Compound  Case  Functional  Remark  Result
a-SiO2 (4.1 OH/nm²)  reaction O-[C5H10F3Si]* + MoO2Cl2 → O-MoOCl2(O[C5H10F3Si])* at a full inhibitor layer of (dimethylamino)dimethyl(3,3,3-trifluoropropyl)silane (bound by SiMe2(C2H4CF3)(NMe2) + H* → SiC5H10F3* + C2H7N; 2.1 per nm²), 1.45 nm² of surface per supercell  optB88-vdW//r2SCAN+rVV10  not checked against measurements; an unconfirmed saddle; one patch of a glass that a learned potential made; the slab has a lower form  transition-state energy (relative to the separated reactants) 1.25 eV; activation barrier (from the adsorbed state) 1.92 eV
a-HfO2 (6.7 OH/nm²)  (cyclopentadienyl)trimethoxohafnium adsorbed on a full inhibitor layer of acetylacetone (enol) (bound by Hacac + OH* → C5H7O2* + H2O; 3.3 per nm²), less one molecule per cell,, 1.19 nm² of surface per supercell  r2SCAN+rVV10  one patch of a glass that a learned potential made  shortest distance from the molecule's Hf to an inhibitor's H 3.08 Å; height of the precursor's Hf above the undisturbed layer's top heavy atom 0.6 Å; net Bader charge of the adsorbed molecule 0.00 e